DFT results

Formula & System & Functional & Remark & Defect-induced O 1s BE shift in the initial-state approximation (one atom, 0.0 Å from the defect center) [eV] & Defect-induced initial-state Hf 4f binding-energy shift for one atom 2.0 Å from the defect center (lower-valued of 2 site types at that distance) [eV] & Defect-induced initial-state Hf 4f binding-energy shift for one atom 2.0 Å from the defect center (higher-valued of 2 site types at that distance) [eV] & Defect-induced O 1s BE shift in the initial-state approximation (one atom, 2.6 Å from the defect center) [eV] & Defect-induced initial-state O 1s binding-energy shift for one atom 2.7 Å from the defect center (lower-valued of 2 site types at that distance) [eV] & Defect-induced initial-state O 1s binding-energy shift for one atom 2.7 Å from the defect center (higher-valued of 2 site types at that distance) [eV] \\
\hline
a-HfO2/ML-MoS2 & O dangling bond (backed by two Hf) (charge -1; 1.2 Å into the amorphous HfO2 from the interface; nearest its centre are O at 0.0 Å, Hf at 2.0 Å and Hf at 2.0 Å) in a stack & PBEsol on HSE06+D3(BJ) geometries & atoms' shifts narrowly missed their lab check; one small model of the interface & -1.63 & -0.62 & -0.49 & -0.31 & -0.30 & -0.16 \\